Crystal, Symmetry, System, Theory, Remark, Result
corundum (alumina), -, "Ga_Al–V_O, ground-state structure at each charge state q", r²SCAN, the supercell may bias an open shell's anisotropy; not checked against measurements, "lowest principal value of the elastic dipole (positive if it expands the crystal) (charge -1, Fermi level at the valence band top) 4.1 eV; middle principal value of the elastic dipole (positive if it expands the crystal) (charge -1, Fermi level at the valence band top) 7.1 eV; highest principal value of the elastic dipole (positive if it expands the crystal) (charge -1, Fermi level at the valence band top) 18.1 eV"
4H-SiC, P63mc, "P on Si's site next to interstitial N, in its lowest form at each charge", r²SCAN, not checked against measurements, lowest principal value of the elastic dipole (positive if it expands the crystal) (charge 0) -1.6 eV; middle principal value of the elastic dipole (positive if it expands the crystal) (charge 0) 3.0 eV; highest principal value of the elastic dipole (positive if it expands the crystal) (charge 0) 34.1 eV
diamond cubic Si, Fd-3m, "Pt on Si's site next to interstitial C, in its lowest form at each charge", HSE06, -, "lowest principal value of the elastic dipole (positive if it expands the crystal) (charge -1, Fermi level at the valence band top) -10.0 eV; middle principal value of the elastic dipole (positive if it expands the crystal) (charge -1, Fermi level at the valence band top) -6.6 eV; highest principal value of the elastic dipole (positive if it expands the crystal) (charge -1, Fermi level at the valence band top) 17.2 eV"
m-zirconia, -, "Ca_Zr–Ti_Zr, ground-state structure at each charge state q", HSE06, not checked against measurements, "lowest principal value of the elastic dipole (positive if it expands the crystal) (charge -2, Fermi level at the valence band top) -1.1 eV; middle principal value of the elastic dipole (positive if it expands the crystal) (charge -2, Fermi level at the valence band top) 2.2 eV; highest principal value of the elastic dipole (positive if it expands the crystal) (charge -2, Fermi level at the valence band top) 13.4 eV"
monoclinic hafnium oxide, #14, "Ba_Hf–S_O, ground-state structure at each charge state q", r²SCAN, not checked against measurements, "lowest principal value of the elastic dipole (positive if it expands the crystal) (charge -2, Fermi level at the valence band top) 15.8 eV; middle principal value of the elastic dipole (positive if it expands the crystal) (charge -2, Fermi level at the valence band top) 39.5 eV; highest principal value of the elastic dipole (positive if it expands the crystal) (charge -2, Fermi level at the valence band top) 49.5 eV"
cubic Y2O3, Ia-3, "La on Y's site next to a vacancy of Y, in the lowest form on its migration path", r²SCAN, a rival form or path lies close; not checked against measurements, "lowest principal value of the elastic dipole (positive if it expands the crystal) (charge -3, Fermi level at the valence band top) 14.2 eV; middle principal value of the elastic dipole (positive if it expands the crystal) (charge -3, Fermi level at the valence band top) 19.2 eV; highest principal value of the elastic dipole (positive if it expands the crystal) (charge -3, Fermi level at the valence band top) 27.4 eV"
beta-gallium oxide, -, "Sn_Ga–Zn_Ga, ground-state structure at each charge state q", HSEsol, not checked against measurements, lowest principal value of the elastic dipole (positive if it expands the crystal) (charge 0) 9.8 eV; middle principal value of the elastic dipole (positive if it expands the crystal) (charge 0) 11.5 eV; highest principal value of the elastic dipole (positive if it expands the crystal) (charge 0) 12.5 eV